DFT results

Calculations on monoclinic MnFeF6 in C2/c, no. 15 with r2SCAN+U, by a search for non-collinear orders yield a net moment with spins free to turn of 0.00 μB per formula unit.
Calculations on trigonal Nb2V4O9 in P31, no. 144 with r2SCAN, by a search for non-collinear orders yield a net moment with spins free to turn of 0.00 μB per formula unit.
With r2SCAN+U+rVV10, by a search for non-collinear orders, we obtain for trigonal PbCuO2 in P-3m1, no. 164 a net moment with spins free to turn of 0.00 μB per formula unit.
Calculations on tetragonal TlWO3 in I41/a, no. 88 with r2SCAN+U, by a search for non-collinear orders yield a net moment with spins free to turn of 0.87 μB per formula unit.
Calculations on hexagonal MnIn2AlO6 in P-6m2, no. 187 with r2SCAN, by a search for non-collinear orders yield a net moment with spins free to turn of 0.00 μB per formula unit.
With r2SCAN, by a search for non-collinear orders, we obtain for tetragonal Fe3GaN4 in I-42m, no. 121 a net moment with spins free to turn of 0.00 μB per formula unit.
With r2SCAN+U, by a search for non-collinear orders, we obtain for cubic YMo3O6 in Ia-3, no. 206 a net moment with spins free to turn of 0.00 μB per formula unit.
Calculations on tetragonal LiMn2FeO4 in I-42m, no. 121 with r2SCAN+U, by a search for non-collinear orders yield a net moment with spins free to turn of 2.66 μB per formula unit.
Calculations on D019 Mn3Ge with LDA, by a search for non-collinear orders yield a net moment with spins free to turn of 0.00 μB per formula unit.